Q: What does PBEsol + harmonic transition-state theory on rescaled r2SCAN geometries and vibrations give for diffusion of interstitial Br in AuAl2 (purple gold) [Fm-3m, cubic] (under 1 bar of Br2, as if the solution stayed dilute and no compound formed) (remark: not checked against measurements; the lowest interstitial has a host atom off its site, which may take a high barrier to reach; in the undisturbed crystal it would dissolve less, bind to vacancies much more strongly and perhaps move faster; the barrier differs much at the rougher settings that chose the path; reaching this path from the most stable site may cost more)?
A: The log₁₀[Φ/(atoms m⁻¹ s⁻¹)] at 100 °C is -27.7, the log₁₀[Φ/(atoms m⁻¹ s⁻¹)] at 400 °C is -7.5 and the log₁₀[Φ/(atoms m⁻¹ s⁻¹)] at 800 °C is 2.0.

Q: What does collision-limit rate theory on PBE0-D3(BJ)//ωB97X-D3(BJ) give for the gas-phase protolysis Rh(hfac)(CO)2 + CH3OH → Rh(CH3O)(CO)2 + Hhfac (Hhfac: hexafluoroacetylacetone (enol), hfac: hexafluoroacetylacetonate) (remark: the same calculation in ωB97M-V missed its lab check on rates; no saddle was found, and the real rate may be far lower)?
A: The base-10 logarithm of an upper limit to the limiting high-pressure rate constant k_∞ in cm³ molecule⁻¹ s⁻¹ at 100 °C is -29.0, the base-10 logarithm of an upper limit to the limiting high-pressure rate constant k_∞ in cm³ molecule⁻¹ s⁻¹ at 200 °C is -24.4, the base-10 logarithm of an upper limit to the limiting high-pressure rate constant k_∞ in cm³ molecule⁻¹ s⁻¹ at 300 °C is -21.4 and the base-10 logarithm of an upper limit to the limiting high-pressure rate constant k_∞ in cm³ molecule⁻¹ s⁻¹ at 400 °C is -19.2.

Q: What does RPBE on r2SCAN+rVV10 geometries give for a shorted capacitor of polar (Pca21) HfO2 (001) between Mo-ended MoN(0001) electrodes (8 cation planes thick, NiAs-type MoN strained to fit the film, abrupt single-domain model, polarization counted from cubic fluorite) (remark: the same calculation in r2SCAN+rVV10 missed its lab check; the electrode is strained by up to 5.7%; includes any change in the interface's bonding)?
A: The ferroelectric modulation of the electron barrier height (polarisation away from minus towards the electrode) is -0.63 eV.

Task: estimate the r2SCAN+rVV10 result for an S vacancy with added 2 H near the interface of amorphous HfO2 on monolayer WS2 (1.5 Å into the monolayer WS2 from interface 1) (remark: one site in one model; one charge is only metastable; the same calculation in HSE06 missed its lab check).
Answer: (-1/-2) charge transition level above the VBM of monolayer WS2 2.03 eV